DFT results

According to r2SCAN with HSE06 band edges, the point defect W_i in ferroelectric lithium metatantalate (R3c, no. 161) (under the most favourable growth conditions for the dopant, Δμ_W = 0 eV relative to the elemental phase) (remark: a lower state may be missing; the guest may have taken a host atom's site; not checked against measurements) has an energy of formation for net charge +3 with the electron chemical potential at the VBM of -7.97 eV and an energy of formation for net charge +2 with the electron chemical potential at the VBM of -3.89 eV.

At the HSE level, Zr on Mo's site in 2H-MoSe2 (P63/mmc) (with the pure elements as reservoirs) (remark: a lower state may be missing; a hybrid suits this metal reservoir poorly; not checked against measurements) shows an energy of formation for net charge 0 with the electron chemical potential at the VBM of -0.86 eV.

According to r2SCAN+rVV10 with HSE06 band edges, the point defect H_i in h-boron nitride (P63/mmc, no. 194) (under the most favourable growth conditions for the dopant, Δμ_H = -0.71 eV relative to the elemental phase) (remark: not checked against measurements) has an energy of formation for net charge +1 with the electron chemical potential at the VBM of -0.18 eV, an energy of formation for net charge 0 with the electron chemical potential at the VBM of 3.27 eV, an energy of formation for net charge -1 with the electron chemical potential at the VBM of 5.87 eV and a defect formation energy with EF halfway between the VBM and CBM of 2.58 eV.

According to HSE, the point defect C_i in anatase titanium(IV) oxide (chemical potentials referenced to the elemental phases) (remark: a lower state may be missing; not converged with the cell's size; not checked against measurements) has an energy of formation for net charge +3 with the electron chemical potential at the VBM of -6.16 eV.